At the PBEsol level, a (001) film of Au4Cu2Zn3 (about 12 Å thick (on the ordered crystal's own axes)) shows a vacuum work function of 4.69 eV.
According to PBEsol, the (10-11) face of rhombohedral Au4Zn (R-3m) (10.0 Å film) has a vacuum work function of 4.91 eV.
According to r²SCAN+rVV10, the (001) surface of IrNi2 (I4/mmm) (5.1 Å film) has a vacuum work function of 4.95 eV.
According to HSE06, the (101) face of tetragonal Fe2CoB2 (P4/mbm) (5.0 Å film) (remark: doubtful) has a vacuum work function of 4.33 eV.
At the PBEsol level, the (001) face of tetragonal MgRh4Ge6 (I-42m) (13.6 Å film) shows a vacuum work function of 4.97 eV.
According to HISS, the (110) face of tetragonal ScPd5Zn4 (P4/mmm) (9.0 Å film) has a vacuum work function of 4.37 eV.
At the GAM level, the (001) surface of V2Pt (I4/mmm) (11.8 Å film) shows a vacuum work function of 4.63 eV.
According to r²SCAN+rVV10, a sheet of monoclinic ZrNb2Te6 (C2/m) (1 layer) has a vacuum work function of 4.84 eV.
According to r2SCAN, Bi_Se in a sheet of GaSe (gallium selenide) (1 in 18) (remark: doubtful) has a vacuum work function of 5.65 eV.
According to HSE06, a (010) film of IrRh2In3 (about 13 Å thick ({110} on the underlying cubic axes), with Ga for the outermost In) has a vacuum work function of 4.67 eV.
At the HSE06 level, the (101) surface of Zr2Ni2Au (P4/mbm) (10.4 Å film) shows a vacuum work function of 3.43 eV.
At the HSE06 level, the (001) face of monoclinic Mg2La8In (C2/m) (15.2 Å film) shows a vacuum work function of 2.96 eV.
According to r2SCAN, the (110) surface of ScCoCuIn (F-43m) (6.6 Å film) (remark: doubtful) has a vacuum work function of 4.04 eV.
According to MS-PBEl, the (10-10) face of rhombohedral Mg2LaAu4Zn (R-3m) (6.5 Å film) has a vacuum work function of 3.43 eV.
According to SOGGA, the (11-20) face of rhombohedral MgYRh4Sb2 (R-3m) (11.1 Å film) has a vacuum work function of 3.97 eV.
At the HSE06 level, the (001) surface of CoRuP2 (P21/m) (17.3 Å film) shows a vacuum work function of 5.30 eV.